Simulation summary

Task: estimate the LAK + Landauer transport result for the Al-decorated (10$\bar{1}$2)[1$\bar{2}$10] symmetric tilt grain boundary in hcp Ru (substituting for Ru, 5.84 solute atoms per nm²) (remark: the same calculation in r2SCAN missed its lab check on pure metals' clean boundaries; may not be converged).
Answer: solute-induced increase in specific grain boundary resistance 0.173 fΩ m², AR 0.723 fΩ m², 1 − T̄ (T̄ = mean electron transmission probability) 55.8 % and area-normalized Landauer conductance 0.7719 ×10¹⁵ S/m²

Task: estimate the LAK + Landauer transport result for the F-doped Σ9 (221)[1$\bar{1}$0] symmetric tilt grain boundary in bcc Mo (interstitial, 1.12 solute atoms per nm²) (remark: the same calculation in r2SCAN missed its lab check on pure metals' clean boundaries; may not be converged).
Answer: solute-induced increase in specific grain boundary resistance -0.016 fΩ m², AR 0.928 fΩ m², 1 − T̄ (T̄ = mean electron transmission probability) 51.7 % and area-normalized Landauer conductance 0.5565 ×10¹⁵ S/m²